Calculated properties

1. TiCl4* + H* → TiCl3* + HCl* over the Al-terminated γ-TiAl (110) surface: RPBE//rev-vdW-DF2 (remark: this method puts whole depositions too far uphill; may include the slab's own magnetism) Δ_rE for separately adsorbed species 1.73 eV
2. vacancy-compensated Ca-doped HfO2 (monoclinic, P21/c) with 6.25% Ca on cation sites and 3.12% vacancies on O sites, clamped to the polar phase's (111) plane at +2% biaxial strain, in its own lowest orientation, one quasi-random Hf30Ca2O62 cell: r2SCAN+rVV10 (remark: not checked against measurements) ⟨ε^S⟩, static relative permittivity 17.8, static permittivity normal to the film at fixed strain, with its long axis at about 55° to the film's normal, its twofold axis at about 55° to the film's normal and the normal within its obtuse angle 18.2, average high-frequency dielectric constant ε_∞ 4.58, smallest principal static relative permittivity, strain-clamped 15.3, intermediate principal component of the static permittivity tensor (clamped) 18.4, highest principal static k value at fixed strain 19.7
3. F-Si(100) surface (2×1, 1 F on each dimer atom), etch step F2(g) → F (on a further Si and a further Si) + F (on a further Si), with the surface's Si-Si parted (the first reaction of F2 near the Si-O back bond of (*O)2(*SiF)SiF; O inserted in two of its back bonds), 1.18 nm² cell: HSE06-D3(BJ)//r2SCAN+rVV10 (remark: its k-points omit Γ, so the gap may be too wide) calculated band gap of the thin slab before the reaction step, including surface states 2.03 eV, E_HOMO − E_vac of the slab before reaction -7.17 eV, lowest unoccupied level of the slab relative to the vacuum level before reaction -5.15 eV, calculated gap between the highest occupied and lowest unoccupied levels of the thin slab with adsorbed products, including surface states 1.91 eV
4. interstitial H in amorphous InGaZnO4 (cooled at 270 K/ps), 168-atom sample no. 4: r2SCAN (remark: a learned potential made the glass; the activation energy is too high, to judge by measurements) E_m (long-range, from the deepest site), q = +1 1.38 eV
5. decomposition of adsorbed CCHCHC(C)CHC to adsorbed CCHCHCCHC and adsorbed atomic carbon on the Ir(111) surface: rev-vdW-DF2 (remark: not checked against measurements) Δ_rE for separately adsorbed species 0.07 eV
6. isolated neutral Na–Os atom pair, lowest electronic state found, classical scattering by the repulsive part of the potential, by centre-of-mass energy: scalar-relativistic ωB97M-V (remark: not checked against measurements) σ_m at 100 eV 3.63 Å², σ_m at 300 eV 2.17 Å², σ_m at 1000 eV 1.12 Å², σ_m at 3000 eV 0.560 Å²
7. hydroxylated monoclinic ZrO2(-111), with 4.5 bridging OH per nm², reaction O-H* + Ru(EtCp)2 → O-Ru(EtCp)* + EtCpH (Ru(EtCp)2 = bis(ethylcyclopentadienyl)ruthenium) at a full inhibitor layer of butanal (bound by butanal + H* → C4H9O*; 3.0 per nm²), less one molecule per cell,, 1.33 nm² cell: rev-vdW-DF2//r2SCAN+rVV10 (remark: not checked against measurements) ΔE, separated reactants → adsorbed products 1.34 eV
8. gaseous MoH(O)(OSi(OSiH3)3)Br2: ωB97X-D3(BJ) electric dipole moment 2.34 D
9. hexamethyldisiloxane adsorbed on α-cristobalite SiO2(101) with 4.9 single silanols per nm², coverage 0.61 per nm², intact: r2SCAN+rVV10 (remark: this method missed its lab check) ΔE_ads (negative means binding) -0.86 eV
10. β-Si3N4(0001) terminated with 6.0 NH2 and 6.0 NH groups per nm², reaction N-H* + SiH2(NHtBu)2 → N-SiH(NHtBu)2* + H2 (first ligand exchange), 1.50 nm² cell: r2SCAN+rVV10 (remark: charges from the smooth valence density) AIM charge of the reacting N atom in the transition structure -1.89 e, AIM charge of the reacting Si atom in the transition structure 2.98 e
11. Nb(110) with 0.8×10¹⁴ cm⁻² F adsorbed on the terrace, etch step *NbF + *F → NbF2(g) (the Nb is an adatom, and takes F from the terrace), 1.23 nm² cell: r2SCAN+rVV10 ZPVE correction to the reaction barrier -0.01 eV
12. clean GaAs(110), reaction Al(CH3)3(g) → Al(CH3)2* + CH3* (dissociative adsorption; Al(CH3)2 goes to the Ga atom and CH3 to the As atom) at two top atoms that surface each other across a trough (bare Ga and bare As), 1.35 nm² cell: RPBE//r2SCAN+rVV10 (remark: r2SCAN+rVV10 missed its lab check on barriers) energy barrier measured from the adsorbed state 2.04 eV, ΔE‡ measured from the infinitely separated reactants 2.04 eV, reverse barrier height E_b,rev 1.08 eV
13. bixbyite In2O3, N–Al complex (N_O–Al_In), in its lowest form at each charge: HSE06 (remark: not checked against measurements) relaxation volume at charge +2, Fermi level at the top of the valence band -1.7 Å3, relaxation volume ΔV_rel of the +2 charge state, Fermi energy at the conduction band edge 10.2 Å3
14. elementary step MoO2F2* → MoOF2* + O* on B-covered Mo(110) with 23.2 preadsorbed B atoms per nm², 1.12 nm² cell: rev-vdW-DF2 Mo-O separation at the saddle point for the dissociating bond 2.78 Å, magnitude of the imaginary vibrational wavenumber at the saddle point, slab kept rigid 56 1/cm, q_Bader(ads) at the TS -0.92 e
15. Pt(CH3)2 + NH3 → PtH(CH3)2(NH2) (gas phase, oxidative addition): CCSD(T)//ωB97X-D3(BJ) (remark: the same calculation in ωB97M-V missed its lab check on activation energies; its basis overbinds saddles with such heavy atoms, so the barrier is probably too low) activation enthalpy ΔH‡ at 298 K for the singlet pathway from isolated reactants 54.8 kJ mol⁻¹
16. diamond (C), Al interstitial defect (Al_i), in the lowest form on its migration path: PBEsol (remark: the same calculation in r2SCAN missed its lab check) relaxation volume at charge +1, Fermi level at the top of the valence band 15.2 Å3, relaxation volume ΔV_rel of the +1 charge state, Fermi energy at the conduction band edge 16.0 Å3
17. the gas-phase reaction RhO2 → RhO + O: RPBE//PBE0-D3(BJ) (remark: not checked against measurements) enthalpy of reaction at 298 K 460.3 kJ mol⁻¹
18. gaseous AlF3(CO)⁺, doublet, in loosely held pieces, cation of: carbonyltrifluoroaluminium: ωB97X-D3(BJ) (remark: DFT may falsely share the charge between the ion's pieces) minimum Al-F distance 1.612 Å, interatomic distance d(Al-C) 3.120 Å
19. a shorted capacitor of polar (Pca21) Hf0.5Zr0.5O2 (001) between N-ended MoN(0001) electrodes, 8 cation planes thick, ordered alloy, NiAs-type MoN strained to fit the film, abrupt single-domain model, polarization counted from cubic fluorite, planes counted from the interface that the polarization points away from: r2SCAN+rVV10 (remark: not checked against measurements; the electrode is strained by up to 8.1%; an electrode reconstructed) DOS at the Fermi level in cation layer 1 0.0063 per eV per cation, DOS at the Fermi level in cation layer 2 0.00029 per eV per cation, DOS at the Fermi level in cation layer 3 1.9e-05 per eV per cation, DOS at the Fermi level in cation layer 4 1e-06 per eV per cation, DOS at the Fermi level in cation layer 5 2.1e-06 per eV per cation, DOS at the Fermi level in cation layer 6 2.8e-05 per eV per cation
20. the reaction CH3CCHC(CH3)O* → CH3C(CH)O* + CH3C* on Al/Co-terminated CoAl(110): rev-vdW-DF2 (remark: this method missed its lab check) activation barrier relative to the adsorbed reactant 0.47 eV
21. amorphous Al2O3 surface with an OH density of 7.2 nm⁻², reaction BuNH2* → BuNH2 at a full inhibitor layer of butylamine (bound by BuNH2 + OH* → C4H10N* + H2O; 3.6 per nm²), 1.11 nm² cell: transition-state theory on r2SCAN+rVV10 (remark: this method missed its lab check on layers' densities and losses; no saddle was found; one patch of a glass that a learned potential made; other bonds change too; the loss may only thin the layer; the slab has a lower form) log10 of the net turnover frequency in s⁻¹ at 150 °C, neglecting competing reactions 3.9, log10 of the net turnover frequency in s⁻¹ at 250 °C, neglecting competing reactions 6.2, log10 of the net turnover frequency in s⁻¹ at 350 °C, neglecting competing reactions 7.8, log10 of the net turnover frequency in s⁻¹ at 450 °C, neglecting competing reactions 9.0
22. the reaction Ni(EtCp)2* + H* → Ni(EtCp)* + EtCpH* on Ni-terminated δ-Ni2Si(100) (axes b < a < c), EtCpH: 1-ethylcyclopentadiene: harmonic transition-state theory on r2SCAN+rVV10//rev-vdW-DF2 (remark: the same calculation in rev-vdW-DF2 missed its lab check on barriers; the path may rise further; only an estimate, as no saddle converged) 200 °C forward rate constant per site at unit coverages, log10(k/s⁻¹) 3.5, 300 °C forward rate constant per site at unit coverages, log10(k/s⁻¹) 5.1, 400 °C forward rate constant per site at unit coverages, log10(k/s⁻¹) 6.2, 300 °C reverse rate constant per site at unit coverages, log10(k/s⁻¹) -19.1
23. gaseous SiHFBr, name: bromofluorosilyl radical: binary-encounter-Bethe (BEB) theory on Hartree-Fock orbitals with an ωB97M-V threshold (remark: not checked against measurements) ionization rate constant K_iz for Maxwellian electrons at T_e = 2 eV 2.4e-16 m³/s, ionization rate constant K_iz for Maxwellian electrons at T_e = 3 eV 1.8e-15 m³/s, ionization rate constant K_iz for Maxwellian electrons at T_e = 5 eV 1.1e-14 m³/s, ionization rate constant K_iz for Maxwellian electrons at T_e = 10 eV 5.7e-14 m³/s
24. rutile SnO2 [P42/mnm], Mn on Sn's site, in its lowest form at each charge: r2SCAN (remark: the supercell may bias an open shell's anisotropy; not checked against measurements) dE_f/dε_∥ ((001) biaxial strain, tension positive, charge state -1, E_F = E_VBM) 6 meV/%, strain sensitivity of the charged-state formation energy at the VBM, q = -1, uniaxial tensile stress along [100], signed per unit tensile strain 1 meV/%
25. a free-standing (001) film of 6 cation layers cut from polar orthorhombic (Pca21) HfO2, polar axis c, 1×2 cell, with 2 × (OH⁻ added on the positive face and H⁺ added on the negative face), doped with 1 La for Hf and 1 F for O per 52 Å² cell, dopants in the middle layers: r2SCAN+rVV10 (remark: not checked against measurements) solution energy (taking up hexagonal La2O3 and HF and giving off monoclinic HfO2 and H2O) -0.883 eV per La
26. amorphous oxide with a metal composition of In:Ga:Zn = 1:1:2, O atom (bonded to 1 In and 3 Zn; 2.69 Å from the defect) at an O vacancy holding two H (charge 0; as two H on metals; the missing O was bonded to 1 In and 3 Zn; nearest metals Zn at 1.8 Å, In at 2.1 Å, Zn at 2.1 Å, Zn at 2.6 Å and Zn at 3.5 Å): LAK on r2SCAN geometries (remark: such values missed their lab check; a learned potential made the glass) NQCC C_Q for ¹⁷O -1.33 MHz
27. deformation-type (intrinsic) stacking fault on (111) in a random fcc Cu0.917Ni0.083 alloy, without segregation: RPBE on r2SCAN geometries (remark: the same calculation in r2SCAN missed its lab check) excess energy of the fault per unit area 52.7 mJ/m²
28. amorphous oxide with a metal composition of In:Ga:Zn = 4:2:3, In atom (neighbours O at 2.08, 2.11, 2.12, 2.19 and 2.19 Å; nearest metal Ga at 2.97 Å; 2.96 Å from the defect) at an O vacancy (charge +1; the missing O was bonded to 1 In and 2 Ga; nearest metals Ga at 1.8 Å, In at 1.9 Å, Ga at 2.9 Å, In at 3.0 Å and Zn at 3.3 Å): HSE06 on r2SCAN geometries (remark: not checked against measurements; a learned potential made the glass; this method's Ga and In couplings were 30 to 70% too small in two measured radicals; the isotropic part lacks core polarization; this form is never the stable one in HSE06) isotropic ¹¹⁵In HFCC -41.2 MHz, ¹¹⁵In HFCC (smallest-magnitude principal component) -40.2 MHz, ¹¹⁵In hyperfine coupling tensor principal component (intermediate in magnitude) -40.8 MHz, strongest principal hyperfine coupling to the indium-115 nucleus -42.7 MHz
29. pristine W(110), O atom (in C2H4O; bonded to H and C, and to W of the surface) of reacted acetic acid (split into C2H4O (on W) and O (on W)), coverage 0.88 per nm²: PBEsol ΔSCF on r2SCAN+rVV10 geometries (remark: its lab check passed, but had no case like this; other products may be lower) E_B(O 1s) (E_F = 0, calibrated to one experimental line) 532.95 eV
30. B3 AlP, W interstitial defect (W_i): r2SCAN with HSE06 band edges (remark: a lower state may be missing) ZPL energy for hole capture by the 0 charge state 1.35 eV, reorganisation energy λ for hole capture by a centre of charge 0 0.21 eV, ⟨ħω⟩ (h⁺ capture, initial q = 0) 42 meV, lower bound to the Huang-Rhys S factor for hole capture at a centre in charge state 0 4.9, classical nonradiative hole-trapping barrier (defect charge 0 before capture) 1.59 eV, spectral width of the emission at room temperature (h⁺ capture, initial q = 0) 0.27 eV
31. acetylacetone (enol) adsorbed on hydroxylated anatase TiO2(001), with 4.7 terminal OH per nm², coverage 0.78 per nm², intact: HSE06-D3//r2SCAN+rVV10 (remark: not checked against measurements; the real surface's reconstruction is left out) ΔE_ads (negative means binding) -1.03 eV
32. reaction Rh(C2H4)2(acac)* → Rh(C2H4)2* + acac* on Rh(211) precovered with 11.2 B per nm², 1.78 nm² cell, acac: acetylacetonate: RPBE//rev-vdW-DF2 (remark: DFT didn't follow the whole path) activation barrier relative to the adsorbed reactant 0.66 eV, energy of the activated complex relative to the reactant in the gas phase 0.76 eV